Calculated properties

CuIn3Sb3 (Fmm2) / PET-OMat-S (machine-learned potential) (remark: doubtful: it relaxed to a cell whose proportions differ from the given one's by over 8%) / lowest optical phonon at the zone centre (negative if imaginary) -29.43 cm⁻¹
Nb-W-Co-Pt compound Nb₄W₂CoPt (R-3m, rhombohedral) / DFT-PBEsol / lowest optical phonon at the zone centre (negative if imaginary) 82.06 cm⁻¹
V-Nb-Sn compound VNb₅Sn₂ (P-4m2, tetragonal) / MACE-MPA-0 (machine-learned potential) / lowest optical phonon at the zone centre (negative if imaginary) 79.21 cm⁻¹
Nb-Mo-Cu compound Nb₃Mo₂Cu (P4/mmm, tetragonal) / DFT-HSE06 / lowest optical phonon at the zone centre (negative if imaginary) 76.46 cm⁻¹
carbon dioxide (CO₂) (Pnma, orthorhombic), external pressure of 2 GPa / rev-vdW-DF2 (remark: doubtful: the pseudopotential, basis or grid may have caused an error) / lowest optical phonon at the zone centre (negative if imaginary) -125.6 cm⁻¹
Ti₅C₃P₂ (R-3m, rhombohedral) / PET-OMAD-S (machine-learned potential) / lowest optical phonon at the zone centre (negative if imaginary) 138.9 cm⁻¹
Zr-Ru-Co compound Zr₄RuCo (I422, tetragonal) / PET-OMat-S (machine-learned potential) / lowest optical phonon at the zone centre (negative if imaginary) 82.83 cm⁻¹
magnesium copper scandium sulfide Mg₂CuScS₄ (I-42m, tetragonal) / DFT-PBEsol / lowest optical phonon at the zone centre (negative if imaginary) 84.52 cm⁻¹
Hf-Ru-Al compound Hf₂RuAl₃ (P6₃/mmc, hexagonal) / PET-OMat-S (machine-learned potential) / lowest optical phonon at the zone centre (negative if imaginary) 77.71 cm⁻¹
BiScNa₂Se₂S₂ (P2/m, monoclinic) / PET-MAD-S 1.6 (machine-learned potential) / lowest optical phonon at the zone centre (negative if imaginary) 53.35 cm⁻¹
zirconium titanium tungsten carbide ZrTiW₂C₃ (Cm, monoclinic) / PET-OMat-S (machine-learned potential) / lowest optical phonon at the zone centre (negative if imaginary) 148.5 cm⁻¹
Ti-Co-Al compound Ti₃Co₄Al (P4/mmm, tetragonal) / EAM (force field) / lowest optical phonon at the zone centre (negative if imaginary) -27.91 cm⁻¹
cobalt titanium nitride CoTiN₂ (P3m1, trigonal) / DFT-PBEsol / lowest optical phonon at the zone centre (negative if imaginary) 152.0 cm⁻¹
calcium hafnium iron oxide Ca₂HfFeO₆ (Fm-3m, cubic) / CHGNet 0.3.0 (machine-learned potential) / lowest optical phonon at the zone centre (negative if imaginary) -230.6 cm⁻¹
Co6PtNi (C2/m) / PET-OMat-S (machine-learned potential) / lowest optical phonon at the zone centre (negative if imaginary) 107.6 cm⁻¹
NiBaC₂O₆ (R-3m, rhombohedral) / MACE-MPA-0 (machine-learned potential) (remark: not the ground state) / lowest optical phonon at the zone centre (negative if imaginary) -94.44 cm⁻¹
Zr-Nb-Cr compound Zr₂Nb₃Cr (R-3m, rhombohedral) / PET-OMat-S (machine-learned potential) / lowest optical phonon at the zone centre (negative if imaginary) 119.8 cm⁻¹
Ca-Zn-Bi compound CaZn₂Bi₂ (P-3m1, trigonal) / DFT-PBEsol / lowest optical phonon at the zone centre (negative if imaginary) 27.63 cm⁻¹
Nb2CrMn (Fm-3m) / SevenNet-l3i5 (machine-learned potential) / lowest optical phonon at the zone centre (negative if imaginary) 144.3 cm⁻¹
PbFI, atomically thin sheet, ΔL/L0 = +2% along the in-plane direction orthogonal to a shortest lattice vector, other dimensions clamped / SevenNet-0 (machine-learned potential) / lowest optical phonon at the zone centre (negative if imaginary) 29.15 cm⁻¹
tetragonal magnesium fluoride, under biaxial strain of -3% in the (001) plane, other dimensions fixed / DFT-PBEsol / lowest optical phonon at the zone centre (negative if imaginary) 32.35 cm⁻¹
iron boride Fe₃B₂ (P4/mbm, tetragonal) / DFT-PBEsol / lowest optical phonon at the zone centre (negative if imaginary) 151.0 cm⁻¹
TaTiC (R3m) / SevenNet-l3i5 (machine-learned potential) / lowest optical phonon at the zone centre (negative if imaginary) 118.3 cm⁻¹
cadmium mercury zinc selenide Cd₃Hg₂ZnSe₆ (P3m1, trigonal) / Stillinger-Weber (force field) / lowest optical phonon at the zone centre (negative if imaginary) 26.86 cm⁻¹